Computed values

compound & space group & case & method & remark & result \\
\hline
ScPdGa & Pnma & (001) surface, 7.5 Å film & r2SCAN & - & surface energy 1.85 J/m2 \\
YB4 & P4/mbm, tetragonal & vanadium incorporated on the yttrium sublattice, 1 in 8 & EV93 & - & density of states within about 0.4 eV of the Fermi level 0.180 states/eV per atom; net spin moment of the cell 0.004 μB; largest spin moment on one atom 0.002 μB \\
CuZrI6 & C2, monoclinic & point defect V_I^{0} (next to 1 Zr), 32-atom cell, from the pure elements & LDA & doubtful: it includes the strain energy of another functional's geometry & formation energy 1.10 eV \\
NiCu8(001) & I4/mmm, tetragonal & 3.6 Å film & r2SCAN & - & surface energy 1.86 J/m2 \\
Sc2PdSi2 & - & (100)-oriented film, about 13 Å thick (on the ordered crystal's own axes), with Lu for the outermost Sc & HISS & - & density of states within about 0.2 eV of the Fermi level 0.436 states/eV per atom \\
LaOBr & - & (101)-oriented film, about 14 Å thick, with Sb for the outermost La & PBEsol & - & ionization potential 5.80 eV \\
WMoSSe3 & Pmm2 & neutral S-on-Se antisite (site 2 of 3), 48-atom cell & rVV10 & - & calculated widest gap near the Fermi level 0.843 eV; calculated gap between filled and empty levels 0.843 eV \\
MnFe5Ni6 & P4/mmm, tetragonal & - & r2SCAN+rVV10 & - & density of states within about 0.4 eV of the Fermi level 0.637 states/eV per atom; spin polarisation near the Fermi level -54.63 %; largest spin moment on one atom 3.649 μB \\
Sc2Ga2GeO8 & C2/m & - & GW (G0W0 from HSE06) & - & calculated widest gap near the Fermi level 5.691 eV; calculated gap between filled and empty levels 5.691 eV \\
Ba2PtNi(11-20) & R3m, rhombohedral & 4.3 Å film & LDA & doubtful: the smearing may have much effect on the result & largest spin moment on one atom 0.000 μB \\
RbSr2TaO5 & Immm & - & MS-PBEl & doubtful: it includes the strain energy of another functional's geometry & formation energy -2.67 eV/atom \\
In2Ga2BAs5(010) & Cm, monoclinic & 5.9 Å film & MACE-MPA-0 (machine-learned potential) & - & surface energy 0.39 J/m2 \\
Y2FeNiGe4 & Amm2, orthorhombic & - & PBEsol & without LO-TO splitting & highest zone-center phonon 335 cm-1 \\
LaAt3 & - & I substituting for At (2-fold site) in a sheet, 1 in 24 & SOGGA & - & electron affinity 3.64 eV \\
Au5Cu2 & C2/c, monoclinic & - & PBEsol & - & formation energy -0.01 eV/atom \\
PdNiTe(010) & Pnma, orthorhombic & 5.6 Å film & LDA & doubtful: it includes the strain energy of another functional's geometry & surface energy 1.33 J/m2 \\
InGaAl3As5 & Cm & (010) surface, 8.1 Å film & PBEsol & - & surface energy 0.71 J/m2 \\
NiVO4(110) & C2/c, monoclinic & 9.0 Å film & PET-OMat-S (machine-learned potential) & - & surface energy 0.51 J/m2 \\
ZrTi2V2N5(110) & I4/mmm, tetragonal & 6.4 Å film & vdW-DF-cx & - & magnetic moment 0.14 μB/atom \\
Zr2Ge & P-62m, hexagonal & - & PBEsol & - & volume 19.7 Å³/atom \\
In7GaSe8 & Cm, monoclinic & 2D sheet, 2 layers & r2SCAN+D3(BJ)-ATM & doubtful & electron affinity 4.32 eV \\
NaPoSe2 & I41/amd & neutral Se-on-Na antisite, 32-atom cell, from the pure elements & BEEF-vdW & doubtful: it includes the strain energy of another functional's geometry & formation energy 3.46 eV \\
Sc2PdAg & P4/mmm, tetragonal & point defect Sc_Ag^{0}, 32-atom cell, from the pure elements & MACE-MPA-0 (machine-learned potential) & - & formation energy 1.05 eV \\
Hf6FeNi & C2/m, monoclinic & point defect V_Fe^{0}, 32-atom cell & PBEsol & - & density of states within about 0.4 eV of the Fermi level 1.060 states/eV per atom \\
Na3AuO2 & P42/mnm & (100) surface, 4.8 Å film & HSE06 & - & electron affinity 1.40 eV \\
hcp Ag & P63/mmc, hexagonal & point defect Li_Ag, 1 in 36 & PBEsol & - & substitution energy -0.55 eV \\
Mg2Cd3HgS6 & Cm, monoclinic & point defect V_S^{0} (next to 2 Cd, 1 Hg and 1 Mg), 36-atom cell & DD-r2SCANH & - & calculated widest gap near the Fermi level 3.329 eV; calculated gap between filled and empty levels 3.329 eV \\
CrSnO4 & I-4m2, tetragonal & - & r2SCAN & - & density of states within about 0.4 eV of the Fermi level 0.193 states/eV per atom; spin polarisation near the Fermi level 100 %; largest spin moment on one atom 1.948 μB \\
Cu2Al3 & P-3m1 & Ge substituting for Al (6-fold site), 1 in 18 & r2SCAN+SOC & - & substitution energy 1.19 eV \\
CoPtPdNi & I-4m2, tetragonal & - & r2SCAN & doubtful: the cell isn't fully relaxed & density of states within about 0.2 eV of the Fermi level 1.210 states/eV per atom; mean Fermi velocity 2.809 10⁵ m/s; spin polarisation near the Fermi level -72.43 %; largest spin moment on one atom 2.220 μB \\
Zr5FeZn4 & P4/mmm & - & PBEsol & - & formation energy -0.28 eV/atom \\
Fe5CoPt4(110) & Pmmm, orthorhombic & 4.3 Å film & optB88-vdW & doubtful: it includes the strain energy of another functional's geometry & surface energy 2.11 J/m2 \\